{"compound": "SrRhGeN", "space_group": "P4/nmm", "method": "DFT (r2SCAN)", "Sr 4d partial density of states at the Fermi level per eV per Sr atom": 0.064, "Rh 4d partial density of states at the Fermi level per eV per Rh atom": 0.20, "Ge 4s partial density of states at the Fermi level per eV per Ge atom": 0.035, "Ge 4p partial density of states at the Fermi level per eV per Ge atom": 0.065, "N 2p partial density of states at the Fermi level per eV per N atom": 0.070}
{"compound": "MgPdCuAu", "space_group": "Pmmm", "method": "DFT (r2SCAN)", "Pd 4d partial density of states at the Fermi level per eV per Pd atom": 0.088, "Cu 3d partial density of states at the Fermi level per eV per Cu atom": 0.067, "Au 5d partial density of states at the Fermi level per eV per Au atom": 0.040}